{"formula": "gaseous ScMe", "case": "name: methylscandium", "xc": "ωB97X-D3(BJ)", "internuclear separation R(Sc–C) [Å]": 2.131}
{"formula": "product complex of the gas-phase protolysis ScCp3 + HCl → ScCp2Cl + CpH", "case": "singlet spin state", "xc": "ωB97X-D3(BJ)", "scissile Sc–C bond distance [Å]": 2.93, "Sc-C Mayer bond order (bond broken by the reaction)": 0.28, "scissile H–Cl bond distance [Å]": 2.89, "H-Cl Mayer bond order (bond broken by the reaction)": 0.00, "Sc–Cl separation for the bond created by the reaction [Å]": 2.40, "Mayer bond order (MBO) of the Sc–Cl bond created during the reaction": 0.97}
{"formula": "product complex of the gas-phase ligand exchange ScCp3 + AlH3 → ScHCp2 + AlH2Cp", "case": "singlet spin state", "xc": "ωB97X-D3(BJ)", "scissile Sc–C bond distance [Å]": 4.14, "Sc-C Mayer bond order (bond broken by the reaction)": 0.00, "scissile Al–H bond distance [Å]": 1.71, "Al-H Mayer bond order (bond broken by the reaction)": 0.54, "Sc–H separation for the bond created by the reaction [Å]": 1.97, "Mayer bond order (MBO) of the Sc–H bond created during the reaction": 0.41}
{"formula": "intermediate of the gas-phase ligand exchange ScCp3 + Al(CH3)3 → Sc(CH3)Cp2 + Al(CH3)2Cp", "case": "spin multiplicity 1, containing both the breaking and the forming bonds", "xc": "ωB97X-D3(BJ)", "scissile Sc–C bond distance [Å]": 2.50, "Sc-C Mayer bond order (bond broken by the reaction)": 0.58, "scissile Al–C bond distance [Å]": 2.06, "Al-C Mayer bond order (bond broken by the reaction)": 0.70, "Sc–C separation for the bond created by the reaction [Å]": 2.48, "Mayer bond order (MBO) of the Sc–C bond created during the reaction": 0.48}
{"formula": "gaseous Sc(nPr)3", "xc": "PBE0-D3(BJ)", "interatomic distance between the central scandium atom and the carbon atom of the ligand [Å]": 2.189, "IAO charge on the central Sc [e]": 1.24, "q_Bader(Sc), central atom [e]": 1.83}
{"formula": "gas-phase ligand exchange ScCp3 + Al(CH3)3 → Sc(CH3)Cp2 + Al(CH3)2Cp", "xc": "ωB97X-D3(BJ)", "Sc–C bond distance (reacting bond, first reactant) [Å]": 2.51, "Mayer's bond order for the reacting scandium-carbon bond in the first-listed reactant": 1.66, "atomic charge of Sc in the first reactant from Hirshfeld population analysis [e]": 0.43, "internuclear distance of the reacting Al–C bond in the second reactant [Å]": 1.96, "Mayer bond order of the reacting Al-C bond in the second reactant": 1.05, "Hirshfeld partial charge on the Al atom of the second reactant [e]": 0.59}